compound; system; functional; result
an isolated pair of neutral Ag atoms; lowest electronic state found; scalar-relativistic r²SCAN; highest occupied orbital energy (2.4 Å apart) -5.23 eV
free pair of neutral fluorine and rhenium atoms; lowest of the calculated electronic states; scalar-relativistic r²SCAN; "highest occupied orbital energy (1.1 Å apart) -4.39 eV; highest occupied orbital energy (1.2 Å apart) -4.25 eV; highest occupied orbital energy (1.3 Å apart) -4.24 eV; highest occupied orbital energy (1.4 Å apart) -4.48 eV; highest occupied orbital energy (1.5 Å apart) -4.80 eV; highest occupied orbital energy (1.6 Å apart) -4.87 eV"
free pair of neutral beryllium and bromine atoms; lowest of the calculated electronic states; scalar-relativistic r²SCAN; "highest occupied orbital energy (0.8 Å apart) -3.00 eV; highest occupied orbital energy (0.9 Å apart) -3.68 eV; highest occupied orbital energy (1 Å apart) -4.16 eV; highest occupied orbital energy (1.1 Å apart) -4.37 eV; highest occupied orbital energy (1.2 Å apart) -4.47 eV; highest occupied orbital energy (1.3 Å apart) -4.55 eV"
free pair of neutral gallium and indium atoms; lowest of the calculated electronic states; scalar-relativistic r²SCAN; "highest occupied orbital energy (1.3 Å apart) -5.73 eV; highest occupied orbital energy (1.4 Å apart) -5.78 eV; highest occupied orbital energy (1.5 Å apart) -5.57 eV; highest occupied orbital energy (1.6 Å apart) -5.39 eV; highest occupied orbital energy (1.8 Å apart) -5.06 eV; highest occupied orbital energy (2 Å apart) -4.77 eV"
free pair of neutral beryllium and silver atoms; lowest of the calculated electronic states; scalar-relativistic r²SCAN; "highest occupied orbital energy (0.125 Å apart) -5.37 eV; highest occupied orbital energy (0.15 Å apart) -5.35 eV; highest occupied orbital energy (0.2 Å apart) -5.24 eV; highest occupied orbital energy (0.25 Å apart) -4.01 eV; highest occupied orbital energy (0.3 Å apart) -3.78 eV; highest occupied orbital energy (0.35 Å apart) -3.84 eV"
free pair of neutral silicon and strontium atoms; lowest of the calculated electronic states; scalar-relativistic r²SCAN; "highest occupied orbital energy (1.1 Å apart) -3.60 eV; highest occupied orbital energy (1.2 Å apart) -3.62 eV; highest occupied orbital energy (1.3 Å apart) -3.65 eV; highest occupied orbital energy (1.4 Å apart) -3.64 eV; highest occupied orbital energy (1.5 Å apart) -3.58 eV; highest occupied orbital energy (1.6 Å apart) -3.49 eV"
free pair of neutral sodium and cobalt atoms; lowest of the calculated electronic states; scalar-relativistic r²SCAN; "highest occupied orbital energy (1.6 Å apart) -3.94 eV; highest occupied orbital energy (1.8 Å apart) -3.61 eV; highest occupied orbital energy (2 Å apart) -3.27 eV; highest occupied orbital energy (2.2 Å apart) -3.00 eV"
free pair of neutral scandium and chromium atoms; lowest of the calculated electronic states; scalar-relativistic r²SCAN; "highest occupied orbital energy (0.5 Å apart) -2.57 eV; highest occupied orbital energy (0.6 Å apart) -2.86 eV; highest occupied orbital energy (0.7 Å apart) -3.03 eV; highest occupied orbital energy (0.8 Å apart) -3.38 eV; highest occupied orbital energy (0.9 Å apart) -5.45 eV; highest occupied orbital energy (1 Å apart) -4.35 eV"
free pair of neutral calcium and lutetium atoms; lowest of the calculated electronic states; scalar-relativistic r²SCAN; "highest occupied orbital energy (0.7 Å apart) -4.17 eV; highest occupied orbital energy (0.8 Å apart) -3.86 eV; highest occupied orbital energy (0.9 Å apart) -4.28 eV; highest occupied orbital energy (1 Å apart) -4.16 eV; highest occupied orbital energy (1.1 Å apart) -3.00 eV; highest occupied orbital energy (1.2 Å apart) -3.24 eV"
free pair of neutral rubidium and xenon atoms; lowest of the calculated electronic states; scalar-relativistic r²SCAN; "highest occupied orbital energy (3.5 Å apart) -2.31 eV; highest occupied orbital energy (3.75 Å apart) -2.34 eV; highest occupied orbital energy (4 Å apart) -2.38 eV"
isolated K⁰–K⁰ atom pair; lowest of the calculated electronic states; scalar-relativistic r²SCAN; "highest occupied orbital energy (0.2 Å apart) -4.77 eV; highest occupied orbital energy (0.25 Å apart) -3.81 eV; highest occupied orbital energy (0.3 Å apart) -3.08 eV; highest occupied orbital energy (0.35 Å apart) -1.75 eV; highest occupied orbital energy (0.4 Å apart) -2.17 eV; highest occupied orbital energy (0.45 Å apart) -2.66 eV"
free pair of neutral helium and arsenic atoms; lowest of the calculated electronic states; scalar-relativistic r²SCAN; "highest occupied orbital energy (1.3 Å apart) -4.89 eV; highest occupied orbital energy (1.4 Å apart) -4.82 eV; highest occupied orbital energy (1.5 Å apart) -4.78 eV; highest occupied orbital energy (1.6 Å apart) -4.75 eV; highest occupied orbital energy (1.8 Å apart) -4.64 eV; highest occupied orbital energy (2 Å apart) -5.24 eV"
free pair of neutral sodium and barium atoms; lowest of the calculated electronic states; scalar-relativistic r²SCAN; "highest occupied orbital energy (1.1 Å apart) -3.43 eV; highest occupied orbital energy (1.2 Å apart) -3.22 eV; highest occupied orbital energy (1.3 Å apart) -2.97 eV; highest occupied orbital energy (1.4 Å apart) -2.76 eV; highest occupied orbital energy (1.5 Å apart) -2.62 eV; highest occupied orbital energy (1.6 Å apart) -2.66 eV"
an isolated pair of neutral Hf and Bi atoms; lowest electronic state found; scalar-relativistic r²SCAN; "highest occupied orbital energy (1.6 Å apart) -4.43 eV; highest occupied orbital energy (1.8 Å apart) -4.17 eV; highest occupied orbital energy (2 Å apart) -4.43 eV; highest occupied orbital energy (2.2 Å apart) -4.53 eV; highest occupied orbital energy (2.4 Å apart) -4.62 eV"
an isolated pair of neutral He and Rb atoms; lowest electronic state found; scalar-relativistic r²SCAN; "highest occupied orbital energy (0.7 Å apart) -3.01 eV; highest occupied orbital energy (0.8 Å apart) -3.07 eV; highest occupied orbital energy (0.9 Å apart) -3.01 eV; highest occupied orbital energy (1 Å apart) -2.83 eV; highest occupied orbital energy (1.1 Å apart) -2.66 eV; highest occupied orbital energy (1.2 Å apart) -2.53 eV"
free pair of neutral boron and cadmium atoms; lowest of the calculated electronic states; scalar-relativistic r²SCAN; "highest occupied orbital energy (0.4 Å apart) -4.75 eV; highest occupied orbital energy (0.45 Å apart) -4.84 eV; highest occupied orbital energy (0.5 Å apart) -4.07 eV; highest occupied orbital energy (0.6 Å apart) -4.84 eV; highest occupied orbital energy (0.7 Å apart) -4.71 eV; highest occupied orbital energy (0.8 Å apart) -4.80 eV"
an isolated pair of neutral Sc and Pt atoms; lowest electronic state found; scalar-relativistic r²SCAN; "highest occupied orbital energy (0.3 Å apart) -4.54 eV; highest occupied orbital energy (0.35 Å apart) -3.77 eV; highest occupied orbital energy (0.4 Å apart) -4.74 eV; highest occupied orbital energy (0.45 Å apart) -1.83 eV; highest occupied orbital energy (0.5 Å apart) -2.44 eV; highest occupied orbital energy (0.6 Å apart) -2.42 eV"
an isolated pair of neutral Li and Pb atoms; lowest electronic state found; scalar-relativistic r²SCAN; "highest occupied orbital energy (0.125 Å apart) -6.17 eV; highest occupied orbital energy (0.15 Å apart) -6.09 eV; highest occupied orbital energy (0.2 Å apart) -6.05 eV; highest occupied orbital energy (0.25 Å apart) -5.98 eV; highest occupied orbital energy (0.3 Å apart) -5.79 eV; highest occupied orbital energy (0.35 Å apart) -5.61 eV"
free pair of neutral hydrogen and bismuth atoms; lowest of the calculated electronic states; scalar-relativistic r²SCAN; "highest occupied orbital energy (0.07 Å apart) -5.29 eV; highest occupied orbital energy (0.1 Å apart) -5.30 eV; highest occupied orbital energy (0.125 Å apart) -5.34 eV; highest occupied orbital energy (0.15 Å apart) -5.37 eV; highest occupied orbital energy (0.2 Å apart) -5.39 eV; highest occupied orbital energy (0.25 Å apart) -5.43 eV"
free pair of neutral arsenic and selenium atoms; lowest of the calculated electronic states; scalar-relativistic r²SCAN; "highest occupied orbital energy (1.2 Å apart) -2.58 eV; highest occupied orbital energy (1.3 Å apart) -2.75 eV; highest occupied orbital energy (1.4 Å apart) -2.96 eV; highest occupied orbital energy (1.5 Å apart) -3.19 eV; highest occupied orbital energy (1.6 Å apart) -3.45 eV; highest occupied orbital energy (1.8 Å apart) -3.97 eV"
free pair of neutral beryllium and magnesium atoms; lowest of the calculated electronic states; scalar-relativistic r²SCAN; "highest occupied orbital energy (0.6 Å apart) -4.43 eV; highest occupied orbital energy (0.7 Å apart) -4.68 eV; highest occupied orbital energy (0.8 Å apart) -4.93 eV; highest occupied orbital energy (0.9 Å apart) -5.07 eV; highest occupied orbital energy (1 Å apart) -5.08 eV; highest occupied orbital energy (1.1 Å apart) -4.98 eV"
an isolated pair of neutral Al and Bi atoms; lowest electronic state found; scalar-relativistic r²SCAN; "highest occupied orbital energy (1.2 Å apart) -6.69 eV; highest occupied orbital energy (1.3 Å apart) -6.51 eV; highest occupied orbital energy (1.4 Å apart) -6.33 eV; highest occupied orbital energy (1.5 Å apart) -6.15 eV; highest occupied orbital energy (1.6 Å apart) -5.96 eV; highest occupied orbital energy (1.8 Å apart) -5.60 eV"
free pair of neutral rubidium and technetium atoms; lowest of the calculated electronic states; scalar-relativistic r²SCAN; "highest occupied orbital energy (2.4 Å apart) -3.09 eV; highest occupied orbital energy (2.6 Å apart) -3.07 eV; highest occupied orbital energy (2.8 Å apart) -2.87 eV"
free pair of neutral bromine and lanthanum atoms; lowest of the calculated electronic states; scalar-relativistic r²SCAN; "highest occupied orbital energy (0.7 Å apart) -3.22 eV; highest occupied orbital energy (0.8 Å apart) -2.73 eV; highest occupied orbital energy (0.9 Å apart) -2.50 eV; highest occupied orbital energy (1 Å apart) -2.07 eV; highest occupied orbital energy (1.1 Å apart) -1.76 eV; highest occupied orbital energy (1.2 Å apart) -2.77 eV"
an isolated pair of neutral Be and Sb atoms; lowest electronic state found; scalar-relativistic r²SCAN; "highest occupied orbital energy (1.5 Å apart) -5.77 eV; highest occupied orbital energy (1.6 Å apart) -5.51 eV; highest occupied orbital energy (1.8 Å apart) -5.10 eV; highest occupied orbital energy (2 Å apart) -4.81 eV; highest occupied orbital energy (2.2 Å apart) -4.53 eV"
free pair of neutral calcium and tungsten atoms; lowest of the calculated electronic states; scalar-relativistic r²SCAN; "highest occupied orbital energy (0.7 Å apart) -6.34 eV; highest occupied orbital energy (0.8 Å apart) -5.63 eV; highest occupied orbital energy (0.9 Å apart) -4.73 eV; highest occupied orbital energy (1 Å apart) -5.22 eV; highest occupied orbital energy (1.1 Å apart) -4.53 eV; highest occupied orbital energy (1.2 Å apart) -3.61 eV"
free pair of neutral beryllium and sodium atoms; lowest of the calculated electronic states; scalar-relativistic r²SCAN; "highest occupied orbital energy (2 Å apart) -3.03 eV; highest occupied orbital energy (2.2 Å apart) -3.05 eV; highest occupied orbital energy (2.4 Å apart) -3.08 eV; highest occupied orbital energy (2.6 Å apart) -3.11 eV"
free pair of neutral vanadium and cesium atoms; lowest of the calculated electronic states; scalar-relativistic r²SCAN; "highest occupied orbital energy (1.3 Å apart) -3.10 eV; highest occupied orbital energy (1.4 Å apart) -3.33 eV; highest occupied orbital energy (1.5 Å apart) -3.26 eV; highest occupied orbital energy (1.6 Å apart) -3.12 eV; highest occupied orbital energy (1.8 Å apart) -2.88 eV; highest occupied orbital energy (2 Å apart) -2.42 eV"
an isolated pair of neutral In and Hg atoms; lowest electronic state found; scalar-relativistic r²SCAN; "highest occupied orbital energy (1.5 Å apart) -4.63 eV; highest occupied orbital energy (1.6 Å apart) -4.38 eV; highest occupied orbital energy (1.8 Å apart) -4.06 eV; highest occupied orbital energy (2 Å apart) -3.84 eV; highest occupied orbital energy (2.2 Å apart) -3.67 eV; highest occupied orbital energy (2.4 Å apart) -3.53 eV"
free pair of neutral germanium and silver atoms; lowest of the calculated electronic states; scalar-relativistic r²SCAN; "highest occupied orbital energy (0.3 Å apart) -4.65 eV; highest occupied orbital energy (0.35 Å apart) -1.70 eV; highest occupied orbital energy (0.4 Å apart) -2.99 eV; highest occupied orbital energy (0.45 Å apart) -6.23 eV; highest occupied orbital energy (0.5 Å apart) -5.63 eV; highest occupied orbital energy (0.6 Å apart) -4.87 eV"
free pair of neutral carbon and sodium atoms; lowest of the calculated electronic states; scalar-relativistic r²SCAN; "highest occupied orbital energy (0.3 Å apart) -5.50 eV; highest occupied orbital energy (0.35 Å apart) -5.23 eV; highest occupied orbital energy (0.4 Å apart) -5.11 eV; highest occupied orbital energy (0.45 Å apart) -5.06 eV; highest occupied orbital energy (0.5 Å apart) -4.85 eV; highest occupied orbital energy (0.6 Å apart) -4.14 eV"
an isolated pair of neutral Si and Ir atoms; lowest electronic state found; scalar-relativistic r²SCAN; "highest occupied orbital energy (0.6 Å apart) -5.86 eV; highest occupied orbital energy (0.7 Å apart) -6.00 eV; highest occupied orbital energy (0.8 Å apart) -5.48 eV; highest occupied orbital energy (0.9 Å apart) -4.89 eV; highest occupied orbital energy (1 Å apart) -3.81 eV; highest occupied orbital energy (1.1 Å apart) -4.06 eV"